HSE06 predicts that a neutral missing aluminum atom in Al2 In1 Pd8 [P-1, #2] (33-atom cell, from the pure elements) (remark: doubtful: it includes the strain energy of another functional's geometry) has a ΔEf of 3.6 eV.

LDA gives a neutral Br vacancy (2-fold site) in KBr3 [R-3m] (32-atom cell, Br-rich) (remark: doubtful: it includes the strain energy of another functional's geometry) a ΔEf of 1.9 eV.

MS1 predicts that a neutral missing silver atom (5-fold site) in Ag4 Sr1 [I4/mmm, #139] (25-atom cell, Ag-rich) (remark: doubtful: it includes the strain energy of another functional's geometry) has a ΔEf of 0.6 eV.

r2SCAN+SOC gives a neutral missing platinum atom (site 3 of 3) in Al3 Ni1 Pt4 Y2 [P-4m2, #115] (30-atom cell, from the pure elements) a ΔEf of 2.8 eV.

MS-PBEl gives a neutral oxygen interstitial in ordered ScTe₀.₅S₀.₅ [P6₃/mmc, #194] (32-atom cell, from the pure elements) (remark: doubtful: it includes the strain energy of another functional's geometry) a ΔEf of -2.6 eV.

r2SCAN gives a neutral C vacancy in Hf4SnC2As [P-6m2] (32-atom cell, from the pure elements) a ΔEf of 3.5 eV.

HSE06 predicts that a neutral missing zinc atom (site 3 of 4) in Hg1 Te3 Zn2 [Pm, #6] (24-atom cell, from the pure elements) (remark: doubtful: it includes the strain energy of another functional's geometry) has a ΔEf of 2.9 eV.

PBEsol predicts that a neutral Mn vacancy (next to 4 Al, 4 Ga and 4 Mn) in Mn3Ga2Al [Cmmm] (36-atom cell, from the pure elements) has a ΔEf of 0.9 eV.

WC predicts that a neutral missing tellurium atom (site 2 of 2) in Ge6 S3 Se1 Te2 [Pm, #6] (24-atom cell, from the pure elements) (remark: doubtful: it includes the strain energy of another functional's geometry) has a ΔEf of 1.9 eV.

LDA predicts that a neutral Zn vacancy (12-fold site) in ScZn2 [P63/mmc] (36-atom cell, Zn-rich) (remark: doubtful: it includes the strain energy of another functional's geometry) has a ΔEf of 2.1 eV.

PET-OMAD-S (machine-learned potential) predicts that a neutral carbon self-interstitial in C1 N4 Nb3 Ti2 [P-6m2, #187] (40-atom cell, from the pure elements) has a ΔEf of -1.5 eV.

HSE06 gives a neutral La vacancy (8-fold site) in La3Au8Al3 [P-1] (28-atom cell, from the pure elements) (remark: doubtful: it includes the strain energy of another functional's geometry) a ΔEf of 3.5 eV.

PBEsol gives a neutral missing ruthenium atom (site 1 of 2) in Nb5 Ru3 [P4/mmm, #123] (32-atom cell, Ru-rich) a ΔEf of 2.5 eV.

r2SCAN+D3(BJ) gives a neutral selenium self-interstitial in ordered Hf₀.₅Ti₀.₅Se₁.₅Te₀.₅ [P2₁/m, #11] (24-atom cell, from the pure elements) a ΔEf of 1.4 eV.

PBEsol gives a neutral missing silicon atom (site 1 of 7) in Ge1 Si5 [C222, #21] (48-atom cell, Si-rich) (remark: doubtful: it relaxed to a cell whose proportions differ from the given one's by over 8%) a ΔEf of 3.4 eV.

PBEsol gives a neutral missing selenium atom (site 3 of 6) in Rb2 Se5 Si2 [C2/c, #15] (36-atom cell, from the pure elements) a ΔEf of 1.3 eV.

SOGGA predicts that a neutral missing antimony atom (next to 4 In) in ordered In₀.₈₇₅Ga₀.₁₂₅As₀.₇₅Sb₀.₂₅ [Pm, #6] (32-atom cell, from the pure elements) (remark: doubtful: it includes the strain energy of another functional's geometry) has a ΔEf of 2.2 eV.

r2SCAN gives a neutral Y-on-Ir antisite in Y2IrIn [P4/mmm] (32-atom cell, from the pure elements) a ΔEf of 2.7 eV.

PBEsol gives a neutral missing gallium atom (next to 6 Ga, 4 Pt and 4 Ru) in Ga3 Pt1 Ru2 [P4/mmm, #123] (24-atom cell, from the pure elements) a ΔEf of 2.3 eV.

r2SCAN+rVV10 gives a neutral palladium-on-indium antisite defect in Ge1 In1 Pd5 [P4/mmm, #123] (28-atom cell, from the pure elements) a ΔEf of 2.1 eV.

PBEsol predicts that a neutral chromium-on-aluminum antisite defect in Al1 Cr1 [Fd-3m, #227] (32-atom cell, Cr-rich) (remark: doubtful) has a ΔEf of 0.0 eV.

r2SCAN+rVV10 predicts that a neutral missing nickel atom (site 4 of 5) in Ni5 Pd2 Pt1 [Pmm2, #25] (32-atom cell, from the pure elements) (remark: doubtful: it includes the strain energy of another functional's geometry) has a ΔEf of 1.1 eV.

r2SCAN gives a neutral missing carbon atom in C1 Cr2 Zn1 [P6₃/mmc, #194] (32-atom cell, from the pure elements) (remark: doubtful) a ΔEf of 0.1 eV.

r2SCAN predicts that a neutral missing selenium atom (next to 1 Cu and 3 Ti) in Cu1 In1 Se8 Ti4 [I-4m2, #119] (28-atom cell, from the pure elements) has a ΔEf of 3.4 eV.

r2SCAN gives a neutral missing tellurium atom (site 1 of 4) in ordered Mg₀.₁₂₅Cd₀.₈₇₅Te [Fmm2, #42] (32-atom cell, from the pure elements) a ΔEf of 2.9 eV.

PBEsol gives a neutral Ba vacancy (13-fold site) in Ba2SrMg [P4mm] (32-atom cell, from the pure elements) a ΔEf of 1.3 eV.

r2SCAN+rVV10 gives a neutral phosphorus-on-antimony antisite defect (site 4 of 7) in ordered In₀.₅Ga₀.₅P₀.₁₂₅Sb₀.₈₇₅ [Pm, #6] (32-atom cell, from the pure elements) (remark: doubtful: it includes the strain energy of another functional's geometry) a ΔEf of -0.1 eV.

r2SCAN predicts that a neutral missing tin atom in La1 Se1 Sn1 [I4/mmm, #139] (30-atom cell, from the pure elements) has a ΔEf of 1.0 eV.

PBEsol predicts that a neutral scandium-on-copper antisite defect in Cu4 P2 Sc1 [P4₂/mnm, #136] (28-atom cell, from the pure elements) has a ΔEf of -0.1 eV.

rVV10 predicts that a neutral Te-on-S antisite (site 2 of 2) in Mo4S2Se3Te3 [P1] (24-atom cell, from the pure elements) (remark: doubtful: it relaxed to a cell whose proportions differ from the given one's by over 8%) has a ΔEf of 1.4 eV.

MACE-MPA-0 (machine-learned potential) predicts that a neutral missing zinc atom in Ca2 N1 Sr1 Zn1 [P4/mmm, #123] (30-atom cell, from the pure elements) has a ΔEf of 0.6 eV.

PET-OMat-S (machine-learned potential) predicts that a neutral V vacancy (site 2 of 3) in V6WMo [P4/mmm] (32-atom cell, from the pure elements) has a ΔEf of 2.7 eV.